PBEsol predicts that ordered Ge₀.₇₅Sn₀.₁₂₅Si₀.₁₂₅ (Pm) has a mixing energy relative to Ge₃Si and Ge₃Sn in the Pmn21 structure of 20.04 meV per atom.